r2SCAN predicts that an ordered substitutional alloy with Ru occupying 1/16 of the Cu sites in copper in Fm-3m (neutral Cu15Ru cell of symmetry Im-3m, in tension along [110], other stresses relaxed) (remark: run without spin, though a magnetic state lies lower at the highest stress) has a true tensile stress (at 10% tensile strain) of 3.89 GPa.
HSE06 ΔSCF on r2SCAN+rVV10 geometries predicts that a Cl atom (in Cl2Zr; bonded to Zr, and to Ga of the surface) of the adsorbed product of the step O-H* + O-ZrCl3* → (O)2ZrCl2* + HCl (earlier: ZrCl4 binds at O-H and loses Cl as HCl) on amorphous InGaZnO<sub>4</sub> with 6.9 OH groups/nm² (coverage 0.86 per nm²) (remark: not checked against measurements; one small patch, and a learned potential made the glass; the surface is metastable, as it has a lower form; the product may have lower forms) has a core-level Cl 2p3/2 binding-energy shift (relative to Cl bonded to Zr in gaseous ZrCl4) of -2.64 eV.
HSE06 gives an N dangling bond bonded to two Si, close to the interface of Si<sub>3</sub>N<sub>4</sub> on (001) Si (1.6 Å into the amorphous Si3N4 from interface 1, total charge 0, reaction: N-H → bare N + H in a nearby bond) (remark: one path at one site in one model; the bonds that change differ from those named; not checked against measurements) a forward barrier of 2.40 eV.
ωB97M-V/SMD//B3LYP-D4 with no outer waters gives [Ge(C<sub>2</sub>H<sub>3</sub>NO<sub>2</sub>)(OH)<sub>4</sub>]²⁻ in aqueous solution (octahedral, singlet, ligand bound by 1 O on N and 1 carbonyl O; ligand, in any protonation state: acetohydroxamate) a Wiberg bond order from Ge to the ligand's O on N of 0.53, a Wiberg bond order from Ge to the ligand's carbonyl O of 0.42, a lowest Wiberg bond order from Ge to hydroxide of 0.55 and a highest Wiberg bond order from Ge to hydroxide of 0.59.